Calculated properties

ordered Al<sub>0.75</sub>Ga<sub>0.25</sub>N (space group P-43m, #215) by GGA-PBEsol → K<sub>0</sub> 199 GPa